Computed values

amorphous InGaZnO4 cooled from the melt at 3 K/ps, O atom (bonded to 1 In, 1 Ga and 2 Zn; to 1 In, 1 Ga and 1 Zn without the defect; 3.96 Å from the defect) at interstitial H (charge -1; as H on metal; nearest metals Zn at 1.7 Å, Zn at 1.9 Å, In at 2.2 Å, Ga at 2.7 Å and Ga at 3.1 Å); LAK on r²SCAN geometries (remark: such values missed their lab check; a learned potential made the glass; usually not the lowest form at this charge; includes a lasting rearrangement of the glass); ¹⁷O quadrupole coupling constant (C_Q): -2.65 MHz
gas-phase reaction BH2N(C(CH3)(NCH3))(CH3) → BH2N(C(CH3)(N))(CH3) + CH3; optB88-vdW//PBE0-D3(BJ) (remark: not checked against measurements); enthalpy of reaction at 298 K: 314.8 kJ mol⁻¹
a-InGaZnO (In:Ga:Zn = 2:1:2), Ga atom (bonded to 4 O; to 5 O without the defect; 1.97 Å from the defect) at an O vacancy (charge +2; the missing O was bonded to 2 In, 1 Ga and 1 Zn; nearest metals Zn at 1.9 Å, Ga at 2.0 Å, In at 2.4 Å, In at 2.6 Å and Ga at 3.3 Å); HSE06 on r²SCAN geometries (remark: such values missed their lab check; a learned potential made the glass); C_Q(⁷¹Ga): 20.3 MHz
hexagonal Ru (P63/mmc), isolated 0.27 nm thick (11-20) slab, 2-layer slab at 300 K, current in the [0001] direction; r2SCAN (remark: not checked against measurements; magnetic here, unlike the bulk, perhaps spuriously; functionals differ widely on its moments); Sharvin conductance per unit width with EF shifted by -0.2 eV: 3.61 G₀/nm; Sharvin conductance per unit width with EF shifted by -0.1 eV: 3.45 G₀/nm; Sharvin conductance per unit width with EF shifted by +0.1 eV: 3.69 G₀/nm; Sharvin conductance per unit width with EF shifted by +0.2 eV: 4.40 G₀/nm
bare tungsten(110), reaction HfCp(NMe2)3 → C11H22HfN3* + H* (by C-H scission; HfCp(NMe2)3 = (cyclopentadienyl)tris(dimethylamido)hafnium) at a full inhibitor layer of thiophene (bound by thiophene → C4H4S*; 2.7 per nm²), lateral cell area: 1.48 nm²; rev-vdW-DF2//r²SCAN+rVV10 (remark: not checked against measurements; a product has no bond to the surface, and might desorb); E(adsorbed products) − E(separated reactants): 0.00 eV
a-InGaZnO (In:Ga:Zn = 2:2:1), O atom (bonded to 3 In; 3.00 Å from the defect) at interstitial H (charge +1; as a hydroxyl; nearest metals In at 2.6 Å, In at 2.8 Å, In at 2.9 Å, In at 3.0 Å and Ga at 3.1 Å); r2SCAN (remark: such values missed their lab check; a learned potential made the glass); ¹⁷O quadrupole coupling constant (C_Q): 5.47 MHz; quadrupolar asymmetry parameter ηQ: 0.30
the gas-phase dissociative ionization e⁻ + Ir(OH)2 → Ir(OH) + OH⁺ + 2 e⁻; ωB97M-V//ωB97X-D3(BJ) (remark: not checked against measurements; a ground state's spin is unsure; spin-contaminated); thermochemical threshold at 0 K: 16.89 eV
single CO molecule interacting with a perfect freestanding hexagonal SiO2 bilayer, in its well within the opening; r²SCAN+rVV10; guest-induced pore widening (mean lateral shift of the nearest atoms away from the guest): 0.01 Å; maximum displacement d_max of any atom in the sheet: 0.03 Å; net spin magnetic moment μs: 0.00 μ_B
otherwise clean Si(001)-(2×1) with one subsurface C atom directly below the reaction site, reaction H* + H* → H2(g) (recombinative desorption) at neighbouring atoms of two dimers in one row (Si-H and Si-H), 2.36 nm² slab cell; transition-state theory on rev-vdW-DF2//r²SCAN+rVV10 (remark: r2SCAN+rVV10 missed its lab check on barriers; a bare dimer is flat rather than buckled in some state; a state with two lone dangling bonds may have a lower, spin-polarized form); common logarithm of the reaction rate constant over the barrier (s⁻¹) at T = 400 °C: -4.2; common logarithm of the reaction rate constant over the barrier (s⁻¹) at T = 600 °C: -0.1; common logarithm of the reaction rate constant over the barrier (s⁻¹) at T = 800 °C: 2.5; common logarithm of the reaction rate constant over the barrier (s⁻¹) at T = 1000 °C: 4.3
gas-phase dissociative ionization e⁻ + BCl2(NHMe) → BCl2⁺ + NHMe + 2 e⁻; B2GP-PLYP-D3(BJ)//ωB97X-D3(BJ) (remark: not checked against measurements); thermochemical threshold at 0 K: 12.87 eV
perovskite-type CaZrO3, single-domain P-1 film, (110) orientation, biaxial strain of 0%, a ≤ b in pseudocubic notation, fixed cell at 0 K; LDA (remark: not checked against measurements); out-of-plane dielectric constant between fields of ±1 MV/cm: 48.8; change in out-of-plane polarization from 0 to 1 MV/cm: 4.23 μC/cm²; electrostatic energy density stored at 1 MV/cm along the film normal: 2.08 J/cm³
Si, Pd_Si center, total spin moment of 0 μB in the +2 charge state and 1 μB in the +1 charge state; HISS (remark: the carrier changes its orbital on the way; such barriers missed their lab check, and real ones can be far lower); Marcus barrier height for electron trapping at the defect with charge +2: 2.19 eV; classical h⁺ capture barrier (CCD curve crossing, q_initial = +1): 0.00 eV; Marcus barrier height for hole trapping at the defect with charge +1: 0.00 eV
gaseous ZnEt(NCO), name: ethyl(isocyanato)zinc; ωB97M-V without VV10//ωB97X-D3(BJ) (remark: not checked against measurements); mean static electronic polarisability: 10.5 Å³
V_N defect in the interface region of Al2O3 on Al0.25Ga0.75N(0001), 6.1 Å inside Al0.25Ga0.75N from its N-polar (000-1) interface with Al2O3 (interface 2), bonded to 1 Al and 3 Ga; HSE06 (remark: one site in one model; this method missed its lab check); vertical charge transition level above the Al0.25Ga0.75N VBM (charge +1 → 0): 4.04 eV; E_rel (q: +1 → 0, after the vertical transition): 0.71 eV; vertical charge transition level above the Al0.25Ga0.75N VBM (charge 0 → +1): 2.49 eV; E_rel (q: 0 → +1, after the vertical transition): 0.83 eV; mass-weighted structural difference between the equilibrium geometries in charge states +1 and 0: 2.9 amu^½ Å
HfSi2 (Cmcm), Si vacancy; r2SCAN (remark: this method missed its lab check on diffusion in compounds); activation energy for diffusion along c (formation + migration), stoichiometric crystal at 300 °C: 0.99 eV
gas-phase silyl group transfer between AlH(CH3)2 and Si2Cl6 producing Al(SiCl3)(CH3)2 and SiHCl3; ωB97X-D3(BJ); newly formed Al–Si bond distance in product 1: 2.44 Å; Mayer bond order of the new Al-Si bond in the first product: 0.79; first product's Hirshfeld charge on aluminum: 0.52 e; length of the newly formed Si–H bond in the second product: 1.47 Å; MBO of the newly formed Si–H bond in product 2: 0.94; Hirshfeld charge on Si in the second product: 0.35 e
nitrogen substituting for oxygen in amorphous indium gallium zinc oxide (In:Ga:Zn = 3:1:1), O site originally coordinated by four In atoms at 2.10, 2.18, 2.23 and 2.40 Å; HSE06 (remark: a learned potential made the glass; not checked against measurements, and a related check on crystals missed; one site in one model); (-1/+1) defect level above the top of the valence band: 1.19 eV
gas-phase reaction InCl2(OMe) → InHCl2 + HCHO; ωB97M(2)//PBE0-D3(BJ) (remark: not checked against measurements); enthalpy of reaction at 298 K: 93.8 kJ mol⁻¹
amorphous Si3N4 surface with 4.3 NH2 nm⁻² and 4.3 NH nm⁻², reaction N-H* + HfCl4 → N-HfCl3* + HCl at a full inhibitor layer of HCOOH (bound by HCOOH + NH2* → CHO2* + NH3; 4.3 per nm²), less one molecule per cell,, lateral cell area: 1.16 nm²; r²SCAN+rVV10 (remark: one patch of a glass that a learned potential made; the slab has a lower form); d(Hf–N) of the reacting pair at the TS: 2.18 Å; d(N–H) of the reacting pair at the TS: 1.49 Å; d(Hf–Cl) of the reacting pair at the TS: 3.94 Å; d(H–Cl) of the reacting pair at the TS: 1.46 Å
a-HfO2, surface OH number density = 6.7 per nm², etch step *Hf + *OH + HF(g) + H2O(g) → *Hf-F + H2O(g) + H2O(g) (HF turning OH into H2O, with H2O as the proton's relay), lateral cell area of 1.19 nm²; r²SCAN+rVV10 (remark: not checked against measurements; one patch of a glass that a learned potential made; the barrier may be largely the molecule's release from another site); energy barrier from the adsorbed state: 0.37 eV; TS energy relative to separated reactants: -1.38 eV; reverse barrier from the adsorbed products: 0.47 eV
HfBr4 adsorbed on the clean α-MoO3(010) surface, associative (non-dissociative) adsorption at 0.77 nm⁻²; HSE06-D3//r²SCAN+rVV10 (remark: not checked against measurements); adsorbate binding energy Eb (more negative = stronger binding): -0.72 eV
tetragonal (P42/nmc) Hf0.5Zr0.5O2 co-doped with 12.5 at.% Sc and 12.5 at.% Ta (cation basis), fully relaxed, single Hf12Zr12Sc4Ta4O64 SQS; HSE06 (remark: the same calculation in r2SCAN+rVV10 missed its lab check; the tetragonal cell is distorted, and is tetragonal only on average); orientationally averaged static dielectric constant, clamped cell: 40.9; smallest principal component of the clamped static dielectric tensor: 19.2; intermediate principal value of the clamped static dielectric tensor: 38.1; highest principal component of the static clamped-strain permittivity: 65.5
cubic PbMgLi2 (Fm-3m), r2SCAN-relaxed structure; PBEsol; specific Sharvin conductance, (001) plane: 0.397 ×10¹⁵ S/m²; specific Sharvin conductance, (110) plane: 0.424 ×10¹⁵ S/m²; specific Sharvin conductance, (111) plane: 0.432 ×10¹⁵ S/m²
cyclic surface species cyclo[C(CH2CH3)CH2CH2CHCH] on the mixed aluminum/cobalt-terminated CoAl(110) face; rev-vdW-DF2; closest C(ads)–Co(surf) contact: 2.02 Å; closest C(ads)–Al(surf) contact: 2.37 Å; max. C-C bond length (adsorbate): 1.55 Å
amorphous In-Zn-O with In:Zn = 1:5, O atom (bonded to 1 In and 4 Zn; 2.95 Å from the defect) at interstitial H (charge -1; as a hydroxyl; nearest metals Zn at 2.3 Å, Zn at 2.3 Å, In at 2.5 Å, Zn at 2.6 Å and Zn at 2.6 Å); r2SCAN (remark: such values missed their lab check; a learned potential made the glass; it may ionize in a larger cell; metals trap two of the electrons, and in HSE06 such forms are almost never as stable as charge +1; includes a lasting rearrangement of the glass; the sign means little, as η is near 1); ¹⁷O quadrupole coupling constant (C_Q): 1.53 MHz; quadrupolar asymmetry parameter ηQ: 0.96
cubic Ir (Fm-3m), isolated 0.77 nm thick (100) slab, 4 layers of atoms, upper face decorated with ordered nitrogen adatoms (6.7 nm⁻²), J ∥ [011], T = 300 K; r2SCAN (remark: not checked against measurements); ballistic conductance normalised to width: 11.4 G₀/nm; Sharvin conductance per unit area: 1.14 ×10¹⁵ S/m²; ballistic G/A as a fraction of the bulk value: 0.570; electrical conductivity normalized to the bulk value for the same constant relaxation time: 0.396; fraction of the adsorbate-free film's ballistic conductance along the same lattice direction: 0.515
rock-salt TiC; PBEsol + Boltzmann transport with electron-phonon scattering (remark: the same calculation in r2SCAN missed its lab check); electron-phonon resistivity ρe-ph at T = 295 K: 12.1 μΩ-cm; carrier mean free path of the electrons at 295 K, as the ρλ product over the electron-phonon resistivity: 19.2 nm
(100) slab in vacuum with 6 cation layers cleaved from bulk θ-Al2O3 (space group C2/m), orientation referred to a 11.8 Å × 2.9 Å × 5.6 Å cell, 2×1 periodic cell, after adsorption of 2 H2O per 33 Å² on each face; r²SCAN+rVV10 (remark: not checked against measurements; sensitive to the arrangement of H); unsigned vacuum potential jump ΔV_vac between opposite faces: 0.00 eV; shift in bulk-based ionization potential from the bare-slab value (averaged over both surfaces): -1.00 eV
reaction Rh(acac)(cod)* → Rh(acac)* + cod* on Rh(111) precovered with 3.8 NH per nm², 1.57 nm² cell, acac: acetylacetonate, cod: 1,5-cyclooctadiene; RPBE//rev-vdW-DF2 (remark: the clean surface's value is doubtful; DFT didn't follow the whole path); transition-state energy relative to that on the clean surface, both referenced to the gas phase: 1.03 eV
NiAl (Pm-3m), under a constant hydrostatic pressure of 8 GPa, in tension along [100], other stresses relaxed, stress and strain counted from the hydrostatic state; PBEsol; true stress at 1% elongation: 1.17 GPa; true stress at 2.5% elongation: 2.64 GPa; true stress at 5% elongation: 4.65 GPa; true stress at 7.5% elongation: 6.27 GPa; true stress at 10% elongation: 7.68 GPa; true stress at 12.5% elongation: 8.95 GPa
gaseous HfCl(NH2), name: amidochlorohafnium; ωB97X-D3(BJ); Hirshfeld charge q(Hf): 0.40 e; Hirshfeld charge q(Cl): -0.24 e; Hirshfeld charge on the NH2 ligand: -0.16 e
reaction Al(N(CH3)2)(dmap)* → Al(dmap)* + N(CH3)2* on Al-terminated θ-CuAl2(001), dmap: 1-dimethylamino-2-propoxide; rev-vdW-DF2 (remark: the saddle has no imaginary mode on a rigid slab); r(Al···N) of the scissile bond in the transition structure: 3.81 Å; ZPE correction to Ea,fwd: -0.07 eV